First-principles data

Calculations on NiMoO3 (P-1, No. 2) with r2SCAN meta-GGA yield a formation enthalpy of -1.7 eV/atom.

With r2SCAN meta-GGA, we obtain for Ag2NbO3 (Pma2, No. 28) a formation enthalpy of -1.7 eV/atom.

Calculations on FeSeF7 (R3c, No. 161) with r2SCAN+U+rVV10 yield a formation enthalpy of -2.1 eV/atom.

Calculations on La3RuIn (Pnma, No. 62) with r2SCAN meta-GGA yield a formation enthalpy of -0.5 eV/atom.

With r2SCAN meta-GGA, we obtain for CaCd2Cl6 (C2/m, No. 12) a formation enthalpy of -1.8 eV/atom.

With r2SCAN meta-GGA, we obtain for Hf5C2 (Cm, No. 8) a formation enthalpy of -0.6 eV/atom.

With r2SCANh, we obtain for GaBAs2 (I-42d, No. 122) a formation enthalpy of -0.2 eV/atom.

Calculations on Ba4ZrN4 (P-1) with r2SCAN meta-GGA yield a formation enthalpy of -1.0 eV/atom.

Calculations on Sn2Si (C2/c, No. 15) with r2SCAN meta-GGA yield a formation enthalpy of 0.1 eV/atom.

Calculations on Lu2NiO4 (Pbca, No. 61) with r2SCAN+U yield a formation enthalpy of -3.1 eV/atom.

Calculations on BiCuNi2O6 (P-1) with r2SCAN+U+rVV10 yield a formation enthalpy of -1.0 eV/atom.

Calculations on CaSn8 (P63/mmc, No. 194) with r2SCAN meta-GGA yield a formation enthalpy of -0.1 eV/atom.

Calculations on Ta4Nb2Fe7H3 (R32) with r2SCAN meta-GGA yield a formation enthalpy of -0.1 eV/atom.

With r2SCAN meta-GGA, we obtain for HfBeSi (P63/mmc, No. 194) a formation enthalpy of -0.7 eV/atom.

Calculations on NaV3O8 (P21/m) with r2SCAN+rVV10 yield a formation enthalpy of -2.6 eV/atom.

Calculations on Mn2Co4Ga (P63/mmc, No. 194) with r2SCAN meta-GGA yield a formation enthalpy of -0.1 eV/atom.

Calculations on MoPO4 (Imma) with r2SCAN+U yield a formation enthalpy of -2.3 eV/atom.

Calculations on Zn3TiO5 (Pca21, No. 29) with r2SCAN meta-GGA yield a formation enthalpy of -2.2 eV/atom.

With r2SCAN meta-GGA, we obtain for MgCdZnO3 (P61, No. 169) a formation enthalpy of -1.9 eV/atom.

Calculations on NiGaO3 (P-1) with r2SCAN+U yield a formation enthalpy of -1.5 eV/atom.

With r2SCAN meta-GGA, we obtain for Cs2EuO2 (P-1, No. 2) a formation enthalpy of -2.0 eV/atom.

Calculations on In3WO6 (P-1, No. 2) with r2SCAN+rVV10 yield a formation enthalpy of -1.9 eV/atom.

Calculations on GdIn3O6 (I212121, No. 24) with r2SCAN meta-GGA yield a formation enthalpy of -2.3 eV/atom.

With r2SCAN+rVV10, we obtain for Ga2SnO3 (R-3) a formation enthalpy of -1.6 eV/atom.

With r2SCAN+rVV10, we obtain for Pb3S (P3, No. 143) a formation enthalpy of -0.3 eV/atom.

With r2SCAN+U, we obtain for Cu2MnSn3O8 (R-3m, No. 166) a formation enthalpy of -1.6 eV/atom.

Calculations on KFeSiO4 (P63, No. 173) with r2SCAN+U yield a formation enthalpy of -2.4 eV/atom.

Calculations on Pd2InF7 (P-1, No. 2) with r2SCAN meta-GGA yield a formation enthalpy of -1.9 eV/atom.

With r2SCAN+U, we obtain for MnCr2O6 (P42/mnm) a formation enthalpy of -2.0 eV/atom.

Calculations on Tl2Hg3Te4 (P21, No. 4) with r2SCAN+rVV10 yield a formation enthalpy of -0.2 eV/atom.

With r2SCAN meta-GGA, we obtain for Cu4O (Pma2, No. 28) a formation enthalpy of -0.3 eV/atom.

With r2SCAN+rVV10, we obtain for Ta3Te5 (P63/mmc, No. 194) a formation enthalpy of -0.3 eV/atom.